Computed values

At the vdW-DF-cx level, a B dopant on a Sn site in cubic BaSnO<sub>3</sub> (substituted fraction x = 1/8) (remark: doubtful: it includes the strain energy of another functional's geometry) shows a substitutional energy of 1.40 eV.

At the DFT-PBEsol level, Hf<sub>4</sub>Pd (110) (I4/mmm) (film thickness 6.8 Å) shows a vacuum work function of 4.02 eV.

According to DFT-r2SCAN, a Ge dopant on a Si site in Pt<sub>2</sub>ZnSi<sub>2</sub> (C2/m) (doped with 12.5% germanium) has an a of 5.506 Å, a unit-cell edge length b of 6.855 Å, a unit cell dimension c of 4.516 Å, a ⟨d⟩ from the doped site to its 7 NNs of 2.596 Å and a per-atom volume change ΔV/V<sub>0</sub> of 0.948 %.

At the EV93 level, a (110) surface slab of Hf<sub>4</sub>C<sub>3</sub>N (slab thickness ca. 11 Å, Miller indices {100} referred to the underlying cubic lattice) shows an electronic density of states near the Fermi level (within about 0.2 eV) of 0.155 states/eV per atom.

At the DFT-r2SCAN level, Ti<sub>2</sub>Cu<sub>3</sub>Si (P6<sub>3</sub>/mmc) shows a V/N of 13.3 Å³/atom.

According to PBEsol+DMFT, NiWP<sub>2</sub> (10-10) (P6<sub>3</sub>/mmc) (film thickness 5.7 Å) has a maximum long-time d-shell magnetic moment in the paramagnetic phase of 0.028 Bohr magnetons, a largest unscreened (instantaneous) d-shell local moment of 0.995 Bohr magnetons and a mass enhancement m*/m of 1.049.

According to PET-MAD-S 1.6+D3(BJ) (machine-learned potential), Nb2Sn3S10 (C2/m) has a lowest optical phonon frequency at Γ (imaginary shown as negative) of 37.20 1/cm.

At the PBEsol+DMFT level, the (101) surface of Mn2FeAl3 (P4/mmm) (5.4 Å film) shows a calculated E<sub>g</sub> of 0.00 eV.